Simulation summary

crystal	case	functional	remark	result
Si₃Ge (space group P-4m2) with 12.5% of the Ge atoms replaced by As (1.5×10²¹ cm⁻³)	chemically ordered alloy, periodic neutral impurities, r2SCAN lattice of the undoped host, spin-orbit coupling neglected	r²SCAN	the same calculation in HSE06 missed its lab check	electron optical mass parallel to c for the rigid-band host at equal carrier concentration 0.491 m₀; optical effective mass perpendicular to the c axis (undoped host, rigid bands, same electron concentration) 0.447 m₀
2H-MoS2 (P63/mmc) with Ta on 2% of the Mo sites (3.7×10²⁰ cm⁻³)	bulk layered crystal, periodic array of neutral dopants, at the undoped r2SCAN+rVV10 lattice, no spin-orbit coupling	LAK on r²SCAN+rVV10 geometries	the same calculation in HSE06 missed its lab check	c-axis optical effective mass of the pure host with the Fermi level rigidly shifted to give the same hole density 0.886 m₀; Drude optical mass transverse to c for the rigid valence bands of the undoped host with the same number of holes 0.736 m₀
In-doped ZnO (P63mc, 2.08% of Zn sites substituted, 8.8×10²⁰ cm⁻³)	periodically repeated neutral dopants, lattice constants fixed at the undoped r2SCAN values, no SOC	LAK on r²SCAN geometries	the same calculation in HSE06 missed its lab check	electron optical mass parallel to c for the rigid-band host at equal carrier concentration 0.427 m₀; optical effective mass perpendicular to the c axis (undoped host, rigid bands, same electron concentration) 0.443 m₀
Mo-doped ZnO (P63mc, 2.08% of Zn sites substituted, 8.8×10²⁰ cm⁻³)	periodically repeated neutral dopants, lattice constants fixed at the undoped r2SCAN values, no SOC	TASK on r²SCAN geometries	the same calculation in HSE06 missed its lab check	electron optical mass parallel to c for the rigid-band host at equal carrier concentration 0.491 m₀; optical effective mass perpendicular to the c axis (undoped host, rigid bands, same electron concentration) 0.513 m₀
Si3Ge (P-4m2) with Sb on 0.694% of the Si sites (2.5×10²⁰ cm⁻³)	ordered alloy, periodic array of neutral dopants, site beside 2 Si and 2 Ge, at the undoped r2SCAN lattice, site symmetry mm2, no spin-orbit coupling	r²SCAN	the same calculation in HSE06 missed its lab check; another form is close in energy, and other methods may prefer it	electron optical mass parallel to c for the rigid-band host at equal carrier concentration 0.328 m₀; optical effective mass perpendicular to the c axis (undoped host, rigid bands, same electron concentration) 0.521 m₀
Al-substituted 4H-SiC (P63mc, dopant concentration 3.8×10²⁰ cm⁻³, 0.781% of Si positions)	neutral dopant in a periodic supercell, hexagonal site with 4 C neighbors, undoped r2SCAN lattice parameters, 3m site symmetry, without SOC	LAK on r²SCAN geometries	the same calculation in HSE06 missed its lab check; another form is close in energy, and other methods may prefer it	c-axis optical effective mass of the pure host with the Fermi level rigidly shifted to give the same hole density 1.18 m₀; Drude optical mass transverse to c for the rigid valence bands of the undoped host with the same number of holes 1.17 m₀
R3m-phase InGaZnO₄ doped on the In site at Zr/(Zr + In) = 11.1 at.% (1.4×10²¹ Zr atoms/cm³)	Ga/Zn layer-ordered crystal, periodic neutral dopants, pristine r2SCAN cell, no SOC	HSE06 on r²SCAN geometries	this method missed its lab check	electron optical mass parallel to c for the rigid-band host at equal carrier concentration 0.534 m₀; optical effective mass perpendicular to the c axis (undoped host, rigid bands, same electron concentration) 0.424 m₀
Si₃Ge (P-4m2) with a substitutional Sb concentration of 7.5×10²⁰/cm³ (6.25% of Ge lattice sites)	chemically ordered alloy, periodic neutral impurities, r2SCAN lattice of the undoped host, spin-orbit coupling neglected	TASK on r²SCAN geometries	the same calculation in HSE06 missed its lab check	electron optical mass parallel to c for the rigid-band host at equal carrier concentration 0.404 m₀; optical effective mass perpendicular to the c axis (undoped host, rigid bands, same electron concentration) 0.450 m₀
R3m-phase InGaZnO₄ doped on the Ga site at Nb/(Nb + Ga) = 11.1 at.% (1.4×10²¹ Nb atoms/cm³)	Ga/Zn layer-ordered crystal, periodic neutral dopants on C_s sites, pristine r2SCAN cell, no SOC	r²SCAN	the same calculation in HSE06 missed its lab check; another form is close in energy, and other methods may prefer it	electron optical mass parallel to c for the rigid-band host at equal carrier concentration 0.519 m₀; optical effective mass perpendicular to the c axis (undoped host, rigid bands, same electron concentration) 0.444 m₀
InGaZnO4 (R3m) with Sb on 6.25% of the Zn sites (7.7×10²⁰ cm⁻³)	crystal with Ga and Zn in separate layers, periodic array of neutral dopants, at the undoped r2SCAN lattice, site symmetry m, no spin-orbit coupling	LAK on r²SCAN geometries	the same calculation in HSE06 missed its lab check	electron optical mass parallel to c for the rigid-band host at equal carrier concentration 0.400 m₀; optical effective mass perpendicular to the c axis (undoped host, rigid bands, same electron concentration) 0.391 m₀
Si₃Ge (P-4m2) with a substitutional Al concentration of 7.5×10²⁰/cm³ (6.25% of Ge lattice sites)	chemically ordered alloy, periodic neutral impurities, r2SCAN lattice of the undoped host, spin-orbit coupling neglected	TASK on r²SCAN geometries	the same calculation in HSE06 missed its lab check	c-axis optical effective mass of the pure host with the Fermi level rigidly shifted to give the same hole density 0.314 m₀; Drude optical mass transverse to c for the rigid valence bands of the undoped host with the same number of holes 0.315 m₀
InGaZnO4 (R3m) with Ge on 25% of the In sites (3.1×10²¹ cm⁻³)	crystal with Ga and Zn in separate layers, periodic array of neutral dopants, at the undoped r2SCAN lattice, no spin-orbit coupling	LAK on r²SCAN geometries	the same calculation in HSE06 missed its lab check	electron optical mass parallel to c for the rigid-band host at equal carrier concentration 0.960 m₀; optical effective mass perpendicular to the c axis (undoped host, rigid bands, same electron concentration) 0.555 m₀
ZnO (P63mc) with La on 6.25% of the Zn sites (2.6×10²¹ cm⁻³)	periodic array of neutral dopants, at the undoped r2SCAN lattice, no spin-orbit coupling	TASK on r²SCAN geometries	the same calculation in HSE06 missed its lab check	electron optical mass parallel to c for the rigid-band host at equal carrier concentration 0.545 m₀; optical effective mass perpendicular to the c axis (undoped host, rigid bands, same electron concentration) 0.567 m₀
InGaZnO₄ (R3m) with [Si_In] = 4.9×10²⁰ cm⁻³ (4% of all In sites)	Ga/Zn layer-ordered crystal, periodic neutral dopants, pristine r2SCAN cell, no SOC	LAK on r²SCAN geometries	the same calculation in HSE06 missed its lab check	electron optical mass parallel to c for the rigid-band host at equal carrier concentration 0.361 m₀; optical effective mass perpendicular to the c axis (undoped host, rigid bands, same electron concentration) 0.358 m₀
ZnO (P63mc) with Sb on 2.78% of the Zn sites (1.2×10²¹ cm⁻³)	periodic array of neutral dopants, at the undoped r2SCAN lattice, site symmetry 3m, no spin-orbit coupling	TASK on r²SCAN geometries	the same calculation in HSE06 missed its lab check; another form is close in energy, and other methods may prefer it	electron optical mass parallel to c for the rigid-band host at equal carrier concentration 0.447 m₀; optical effective mass perpendicular to the c axis (undoped host, rigid bands, same electron concentration) 0.467 m₀
InGaZnO4 (R3m) with Hf on 4% of the Ga sites (4.9×10²⁰ cm⁻³)	crystal with Ga and Zn in separate layers, periodic array of neutral dopants, at the undoped r2SCAN lattice, no spin-orbit coupling	LAK on r²SCAN geometries	the same calculation in HSE06 missed its lab check	electron optical mass parallel to c for the rigid-band host at equal carrier concentration 0.361 m₀; optical effective mass perpendicular to the c axis (undoped host, rigid bands, same electron concentration) 0.358 m₀
GaN (P63mc) with S on 1.39% of the N sites (6.1×10²⁰ cm⁻³)	periodic array of neutral dopants, at the undoped r2SCAN lattice, no spin-orbit coupling	r²SCAN	the same calculation in HSE06 missed its lab check	electron optical mass parallel to c for the rigid-band host at equal carrier concentration 0.343 m₀; optical effective mass perpendicular to the c axis (undoped host, rigid bands, same electron concentration) 0.386 m₀
ZnO (P63mc) with Lu on 2.78% of the Zn sites (1.2×10²¹ cm⁻³)	periodic array of neutral dopants, at the undoped r2SCAN lattice, no spin-orbit coupling	HSE06 on r²SCAN geometries	this method missed its lab check	electron optical mass parallel to c for the rigid-band host at equal carrier concentration 0.435 m₀; optical effective mass perpendicular to the c axis (undoped host, rigid bands, same electron concentration) 0.453 m₀
R3m-phase InGaZnO₄ doped on the Ga site at Zr/(Zr + Ga) = 25 at.% (3.1×10²¹ Zr atoms/cm³)	Ga/Zn layer-ordered crystal, periodic neutral dopants, pristine r2SCAN cell, no SOC	HSE06 on r²SCAN geometries	this method missed its lab check	electron optical mass parallel to c for the rigid-band host at equal carrier concentration 1.05 m₀; optical effective mass perpendicular to the c axis (undoped host, rigid bands, same electron concentration) 0.532 m₀
Si₃Ge (P-4m2) with a substitutional As concentration of 2.5×10²⁰/cm³ (0.694% of Si lattice sites)	ordered alloy, periodic array of neutral dopants, site beside 2 Si and 2 Ge, at the undoped r2SCAN lattice, site symmetry mm2, no spin-orbit coupling	TASK on r²SCAN geometries	the same calculation in HSE06 missed its lab check; another form is close in energy, and other methods may prefer it	electron optical mass parallel to c for the rigid-band host at equal carrier concentration 0.321 m₀; optical effective mass perpendicular to the c axis (undoped host, rigid bands, same electron concentration) 0.557 m₀
antimony-doped 4H-SiC (P6_3mc) containing 1.0×10²¹ cm⁻³ of substitutional Sb_C (2.08% of that sublattice)	neutral dopant in a periodic supercell, hexagonal site with 4 Si neighbors, undoped r2SCAN lattice parameters, 3m site symmetry, without SOC	r²SCAN	the same calculation in HSE06 missed its lab check; another form is close in energy, and other methods may prefer it	electron optical mass parallel to c for the rigid-band host at equal carrier concentration 0.613 m₀; optical effective mass perpendicular to the c axis (undoped host, rigid bands, same electron concentration) 0.374 m₀
MoS₂ (2H polytype, P63/mmc) containing 7.7×10²⁰ As atoms per cm³ on 2.08% of its S lattice sites	layered bulk, neutral dopants in a periodic supercell, undoped r2SCAN+rVV10 lattice parameters, without SOC	r²SCAN on r²SCAN+rVV10 geometries	the same calculation in HSE06 missed its lab check	c-axis optical effective mass of the pure host with the Fermi level rigidly shifted to give the same hole density 1.07 m₀; Drude optical mass transverse to c for the rigid valence bands of the undoped host with the same number of holes 0.781 m₀